First-principles data

Sc₂Ru₃Al(100) slab [No. 65], 4.3 Å film; r²SCAN+SOC (remark: doubtful: it includes the strain energy of another functional's geometry); surface energy 2.14 J/m^2
La₅P₄Sb(100) slab [No. 12], 12.4 Å film; OFR2 (remark: doubtful: it includes the strain energy of another functional's geometry); surface energy 1.42 J/m^2
CsBr₂(110) slab [No. 139], 6.9 Å film; r²SCAN; surface energy 0.08 J/m^2
CoCu8 [I4/mmm], (001) surface, 7.1 Å film; MACE-MPA-0 (machine-learned potential); surface energy 1.50 J/m^2
BaSrCdPBi(010) slab [No. 36], 17.0 Å film; PET-OMat-S (machine-learned potential); surface energy 0.65 J/m^2
BaCaAs₂(11-20) slab [No. 187], 11.8 Å film; PBEsol; surface energy 0.79 J/m^2
Pt₂Pd₂Sn(100) slab [No. 12], 9.4 Å film; PBEsol; surface energy 1.61 J/m^2
Cd₄SnS₅(110) slab [No. 139], 10.9 Å film; r²SCAN; surface energy 0.29 J/m^2
Fe₃Al₂B₂(110) slab [No. 65], 8.5 Å film; PBEsol; surface energy 3.21 J/m^2
RbLiPdF₆(11-20) slab [No. 149], 7.9 Å film; PBEsol; surface energy 0.83 J/m^2
RuCoGa₂(110) slab [No. 225], 8.3 Å film; PBEsol; surface energy 1.96 J/m^2
Mo₃MnAl₂C₂(11-20) slab [No. 156], 4.4 Å film; PET-OMat-S (machine-learned potential); surface energy 2.41 J/m^2